1. monoclinic AlNbO4 (C2/m), +0.8% uniaxial strain along [010]: GGA-PBEsol energy relative to the unstrained cell 0.578 meV/atom, uniaxial stress, positive in tension 2.215 GPa
2. distorted-rutile NbO₂ (I4₁/a, #88), biaxial ε∥ = -0.5%, (001) plane: MACE-MPA-0 (machine-learned potential) energy relative to the unstrained cell 0.555 meV/atom, mean in-plane stress, positive in tension -1.440 GPa
3. Ge2 Mo1 (P6₂22, #180), biaxial ε∥ = +0.75%, (0001) plane: r²SCAN energy relative to the unstrained cell 1.639 meV/atom, mean in-plane stress, positive in tension 2.268 GPa
4. NbAs2 (C2/m), -1.2% biaxial strain in the (001) plane: PET-OMat-S (machine-learned potential) energy relative to the unstrained cell 3.865 meV/atom, mean in-plane stress, positive in tension -2.896 GPa